1. Y2PtAs2, slab cut parallel to the (11-20) plane, ~8 Å thick, indexed on the ordered crystal's axes, outermost Pt replaced by Pd: r²SCAN calculated band gap 0.27 eV
2. MnAg3Se4 in I-42m, (100) surface plane, t_film = 11.7 Å: HSE largest spin moment on one atom 3.920 μB
3. Fe7Co5Pd2 in P4/mmm: mBEEF density of states within about 0.4 eV of the Fermi level 0.556 states/eV per atom, spin polarisation near the Fermi level -54.69 %, largest spin moment on one atom 3.109 μB
4. Cu4In4Te3SeS4 in P1: DFT-LDA calculated band gap 0.00 eV
5. TiNbCo6 in P-6m2, neutral Ti-on-Co antisite (site 1 of 2), 24-atom cell: GGA-PBEsol (remark: doubtful: the average over energy may be far from the value at the Fermi level itself, and can even change the other way) density of states within about 0.4 eV of the Fermi level 1.140 states/eV per atom
6. AgSn5 in Fmmm, In substituting for Ag, 1 in 4: MS1 density of states within about 0.4 eV of the Fermi level 0.466 states/eV per atom
7. Zn2Si2P3As in C2: r²SCAN lattice constant a 11.85 Å, lattice constant b 5.424 Å, lattice constant c 5.444 Å
8. PtNiCu2 in I-4m2, Co replacing Cu (site 1 of 2), 6.25% Co-doped: GGA-PBEsol (remark: doubtful: the average over energy may be far from the value at the Fermi level itself, and can even change the other way) density of states within about 0.4 eV of the Fermi level 1.110 states/eV per atom